DFT results

r2SCAN ΔSCF on HSE06 geometries gives an O atom (bonded to 2 Si at 1.57 to 1.74 Å with an angle of 154°; 3.5 Å from the defect's centre; 4.7 Å into the amorphous SiO2 from the interface) at an O dangling bond (backed by one Si) (charge -1; 3.1 Å into the amorphous SiO2 from the interface) in a stack of SiO2 on Si(001) (model 4) (remark: atoms' shifts narrowly missed their lab check; one small model of the interface) a core-level shift (CLS) of O 1s from its mean binding energy inside the pristine (defect-free) amorphous SiO2 of -2.46 eV.
HSE06 ΔSCF on r2SCAN geometries predicts that the vacancy–H complex (V_Ti–H_i) in anatase TiO2 (charge -3, atom: O with 2 Ti at 1.79 to 1.81 Å, 2.3 Å from the defect) (remark: such values missed their lab check) has a binding-energy shift of the O 1s photoemission peak from its position in the defect-free material of -0.87 eV.
r2SCAN ΔSCF gives the O atom (of those within 4 Å) whose 1s level changes most at interstitial H (charge -1) in reduced-density amorphous InGaZnO4 (ρ = 5.24 g cm⁻³) (remark: not checked against measurements; a learned potential made the glass; without the cell's charged background, about 0.2 eV higher per unit of positive charge; some sites aren't minima in HSE06; some sites include a lasting rearrangement of the glass; most sites probably have a lower form) a mean O 1s core-level binding-energy shift over 32 sites (relative to the O mean in the defect-free film) of -0.34 eV, a lowest of 32 site-resolved oxygen 1s binding-energy shifts, with the oxygen mean in the defect-free film taken as zero of -1.46 eV, a highest of 32 site-resolved oxygen 1s binding-energy shifts, with the oxygen mean in the defect-free film taken as zero of 0.46 eV, an average O 1s binding energy of the 4 sites bonded to 2 Ga and 1 Zn minus the average for O in the defect-free film of -0.07 eV, an average O 1s binding energy of the 4 sites bonded to 1 Ga and 2 Zn minus the average for O in the defect-free film of -0.34 eV and an average O 1s binding energy of the 3 sites bonded to 1 In and 2 Ga minus the average for O in the defect-free film of -0.03 eV.
LAK ΔSCF on r2SCAN geometries predicts that an O atom (neighbours Ga at 1.79 Å (which has 4 O), Ga at 1.79 Å (4 O), Zn at 2.39 Å (5 O); 2.58 Å from the defect) at an O vacancy holding one H (charge +1; as H on metal; the missing O was bonded to 1 Ga and 3 Zn; nearest metals Zn at 1.8 Å, Zn at 1.9 Å, Zn at 2.3 Å, Ga at 2.8 Å and Zn at 3.3 Å) in In-Ga-Zn oxide (amorphous, 1:3:6 metal atomic ratio) (remark: not checked against measurements; a learned potential made the glass; without the cell's charged background, about 0.2 eV higher per unit of positive charge) has a core-electron binding energy shift ΔCEBE of O 1s from the O mean in the defect-free film of 0.34 eV.
r2SCAN ΔSCF on r2SCAN+rVV10 geometries gives an O atom (bonded to H and C, and to Al of the surface; donating an H bond to O) of intact adsorbed acetylacetone (enol) on bare (110) face of RuAl (at a coverage of 1.00/nm²) (remark: not checked against measurements) a core-level O 1s binding-energy shift (relative to O bonded to H and C in gaseous Hacac, after adding the adsorbate-free surface's work function) of -1.38 eV, an initial-state part of the O 1s shift (relative to O bonded to H and C in gaseous Hacac, after adding the adsorbate-free surface's work function) of 1.29 eV and a final-state (screening) part of the O 1s shift (relative to O bonded to H and C in gaseous Hacac, after adding the adsorbate-free surface's work function) of -2.67 eV.
r2SCAN ΔSCF on HSE06 geometries predicts that an O atom (bonded to 3 Hf at 2.09 to 2.11 Å; 2.2 Å into the amorphous HfO2 from the interface) in a stack of amorphous HfO2/amorphous InGaZnO4 heterostructure (remark: atoms' shifts narrowly missed their lab check; one small model of the interface; the band offset between the layers probably has the wrong sign) has an O 1s binding energy shift relative to the average inside the amorphous InGaZnO4 of -0.84 eV.
HSE06 ΔSCF on r2SCAN+rVV10 geometries gives an O atom (bonded to C, and to Ga of the surface) of intact adsorbed acetic acid on bare (10-10) face of GaN (at a coverage of 1.01/nm²) (remark: not checked against measurements; at best metastable, as a reacted form is lower) an O 1s binding energy minus that of O bonded to C in gaseous AcOH of -3.07 eV.
r2SCAN ΔSCF on r2SCAN+rVV10 geometries gives an O atom (bonded to C, and to Zr of the surface; O-C 1.27 Å, O-surface Zr 2.20 Å) of intact adsorbed Mo(CO)6 on pristine monoclinic ZrO2(-111) (at a coverage of 0.75/nm²) (remark: not checked against measurements) a core-level O 1s binding-energy shift (relative to O bonded to C in gaseous hexacarbonylmolybdenum) of -3.60 eV, an initial-state part of the O 1s shift (relative to O bonded to C in gaseous hexacarbonylmolybdenum) of -2.40 eV and a final-state (screening) part of the O 1s shift (relative to O bonded to C in gaseous hexacarbonylmolybdenum) of -1.20 eV.
PBEsol ΔSCF on r2SCAN geometries gives a vacancy of Hf next to interstitial H in HfZrO4 (space group Pc) (polar orthorhombic phase, Hf and Zr in alternate (001) planes, charge -1, atom: O with 1 O at 1.48 Å, 1 Hf at 2.13 Å and 2 Zr at 2.26 to 2.76 Å, 2.1 Å from the defect) (remark: such values missed their lab check) a ΔEB(O 1s) relative to the same site in the perfect lattice of 1.95 eV and an O 1s core-level shift with respect to the site-averaged pristine bulk value of 1.72 eV.
HSE06 ΔSCF on r2SCAN geometries gives an O atom (neighbours Zn at 1.96 Å (which has 4 O), Zn at 1.97 Å (4 O), In at 2.21 Å (6 O), Zn at 2.27 Å (5 O); 2.59 Å from the defect) at interstitial H (charge -1; as H on metal; nearest metals Ga at 1.6 Å, Zn at 2.1 Å, In at 3.1 Å, Zn at 3.2 Å and In at 3.3 Å) in In-Ga-Zn oxide (amorphous, 3:1:2 metal atomic ratio) (remark: not checked against measurements; a learned potential made the glass; usually not the lowest form at this charge; includes a lasting rearrangement of the glass; without the cell's charged background, about 0.2 eV higher per unit of positive charge) a core-electron binding energy shift ΔCEBE of O 1s from the O mean in the defect-free film of -0.69 eV.
HSE06 ΔSCF on r2SCAN+rVV10 geometries gives an O atom (in C7H7O; bonded to C, and to Si of the surface) of reacted benzaldehyde (turned into C7H7O (with H from the slab, on Si)) on Si0.5Ge0.5(100)(2×1) surface with one hydrogen atom bonded to each end of every dimer (at a coverage of 0.82/nm²) (remark: not checked against measurements; one random arrangement of the alloy; other products may be lower) a core-level O 1s binding-energy shift (relative to O bonded to C in gaseous benzaldehyde) of -1.05 eV.
HSE06 ΔSCF on r2SCAN geometries gives a Ni-on-Al substitution (NiAl) in sapphire (Al2O3) (charge +1, atom: O with 3 Al at 1.88 to 2.00 Å and 1 Ni at 1.90 Å, 1.9 Å from the defect) (remark: such values missed their lab check) a binding-energy shift of the O 1s photoemission peak from its position in the defect-free material of 0.68 eV.